We ran ωB97X-D3(BJ) on gaseous InHI⁻ (singlet, anion of: hydridoiodoindium) and found that its zero-point energy is 0.118 eV.

We ran ωB97X-D3(BJ) on gaseous Hf(MeCp)(NMe2)2⁻ (singlet, anion of: bis(dimethylamido)(methylcyclopentadienyl)hafnium) (remark: more diffuse functions might bind the anion more) and found that its zero-point energy is 7.403 eV.

When gaseous GaH(NEtMe)⁻ (singlet, anion of: (ethylmethylamido)hydridogallium) is calculated with ωB97X-D3(BJ), the zero-point energy is 3.110 eV.

When gaseous SiMe2(NEtMe)⁺ (singlet, cation of: (ethylmethylamido)dimethylsilicon) is calculated with ωB97X-D3(BJ), the zero-point energy is 5.096 eV.

We ran ωB97X-D3(BJ) on gaseous GeMe3Cl⁻ (doublet, in loosely held pieces, anion of: chlorotrimethylgermane) (remark: the ion is at best metastable) and found that its zero-point energy is 2.992 eV.

We ran ωB97X-D3(BJ) on gaseous TiF4(NCMe)⁺ (doublet, rearranged, cation of: (acetonitrile)tetrafluorotitanium) and found that its zero-point energy is 1.569 eV.

We ran ωB97X-D3(BJ) on gaseous CoS⁺ (quintet, cation of: cobalt monosulfide) and found that its zero-point energy is 0.027 eV and its harmonic wavenumber is 428 cm-1.

When gaseous CHFI⁻ (singlet, anion of: fluoroiodomethyl radical) is calculated with ωB97X-D3(BJ), the zero-point energy is 0.410 eV.

We ran ωB97X-D3(BJ) on gaseous Si(OH)2(OMe)⁺ (singlet, cation of: dihydroxo(methoxo)silicon) and found that its zero-point energy is 1.980 eV.

When gaseous C2HF (name: fluoroacetylene) is calculated with ωB97X-D3(BJ), the zero-point energy is 0.566 eV, the lowest harmonic wavenumber is 441 cm-1 and the highest harmonic wavenumber is 3497 cm-1.

When gaseous In(CH2Ph)Cl2⁺ (doublet, cation of: (benzyl)dichloroindium) is calculated with ωB97X-D3(BJ), the zero-point energy is 3.284 eV.

When gaseous GeCl3(OPh) (name: trichloro(phenoxy)germane) is calculated with ωB97X-D3(BJ), the zero-point energy is 2.740 eV.

When gaseous Mg(SiH3)Cl (name: chloro(silyl)magnesium) is calculated with ωB97X-D3(BJ), the zero-point energy is 0.697 eV, the lowest harmonic wavenumber is 85 cm-1 and the highest harmonic wavenumber is 2217 cm-1.

When gaseous GaF3(SMe2)⁻ (doublet, in loosely held pieces, anion of: (dimethyl sulfide)trifluorogallium) is calculated with ωB97X-D3(BJ), the zero-point energy is 2.086 eV.

When gaseous SF3Br⁺ (doublet, cation of: bromotrifluorosulfur) is calculated with ωB97X-D3(BJ), the zero-point energy is 0.282 eV, the lowest harmonic wavenumber is 90 cm-1 and the highest harmonic wavenumber is 987 cm-1.

We ran ωB97X-D3(BJ) on gaseous Ni(OAc)⁺ (triplet, cation of: (acetato)nickel) and found that its zero-point energy is 1.405 eV, its lowest harmonic wavenumber is 65 cm-1 and its highest harmonic wavenumber is 3205 cm-1.

When gaseous Zr(OiPr)4⁻ (doublet, anion of: tetraisopropoxozirconium) is calculated with ωB97X-D3(BJ) (remark: the ion is at best metastable), the zero-point energy is 10.626 eV.

When gaseous GeCl2(PMe3) (name: dichloro(trimethylphosphine)germanium) is calculated with ωB97X-D3(BJ), the zero-point energy is 3.213 eV.

When gaseous Ta(NEt)I3 (name: (ethylimido)triiodotantalum) is calculated with ωB97X-D3(BJ), the zero-point energy is 2.006 eV.

When gaseous TeCl(SMe)⁻ (doublet, anion of: chloro(methanethiolato)tellurium) is calculated with ωB97X-D3(BJ), the zero-point energy is 1.069 eV, the lowest harmonic wavenumber is 47 cm-1 and the highest harmonic wavenumber is 3146 cm-1.

We ran ωB97X-D3(BJ) on gaseous (CH2SiH3)2 (name: 1,4-disilabutane) and found that its zero-point energy is 2.888 eV.

We ran ωB97X-D3(BJ) on gaseous InF2(NH2)⁻ (doublet, anion of: amidodifluoroindium) and found that its zero-point energy is 0.736 eV, its lowest harmonic wavenumber is 98 cm-1 and its highest harmonic wavenumber is 3573 cm-1.

When gaseous PH(OH)⁺ (singlet, cation of: hydrido(hydroxo)phosphorus) is calculated with ωB97X-D3(BJ), the zero-point energy is 0.625 eV.

We ran ωB97X-D3(BJ) on gaseous Hf(SiMe3)Cl3 (name: trichloro(trimethylsilyl)hafnium) and found that its zero-point energy is 3.138 eV.

We ran ωB97X-D3(BJ) on gaseous Fe(CO)3(NCMe) (name: (acetonitrile)tricarbonyliron) and found that its zero-point energy is 1.931 eV.

When gaseous MoO2 (name: molybdenum dioxide) is calculated with ωB97X-D3(BJ), the zero-point energy is 0.145 eV.

We ran ωB97X-D3(BJ) on gaseous WCl5(AsH3) (name: (arsine)pentachlorotungsten) and found that its zero-point energy is 0.886 eV.

When gaseous Hf(OiPr)2⁺ (doublet, cation of: diisopropoxohafnium) is calculated with ωB97X-D3(BJ), the zero-point energy is 5.386 eV.

When gaseous SnH2(OH)2⁻ (doublet, anion of: dihydridodihydroxotin) is calculated with ωB97X-D3(BJ), the zero-point energy is 1.015 eV, the lowest harmonic wavenumber is 109 cm-1 and the highest harmonic wavenumber is 3873 cm-1.

When gaseous Ta(tBu)F4⁺ (doublet, cation of: (tert-butyl)tetrafluorotantalum) is calculated with ωB97X-D3(BJ), the zero-point energy is 3.521 eV.

When gaseous ReO3F (name: fluorotrioxorhenium) is calculated with ωB97X-D3(BJ), the zero-point energy is 0.340 eV, the lowest harmonic wavenumber is 247 cm-1 and the highest harmonic wavenumber is 1112 cm-1.

We ran ωB97X-D3(BJ) on gaseous Al(NH2)2 (name: diamidoaluminium) and found that its zero-point energy is 1.367 eV, its lowest harmonic wavenumber is 181 cm-1 and its highest harmonic wavenumber is 3702 cm-1.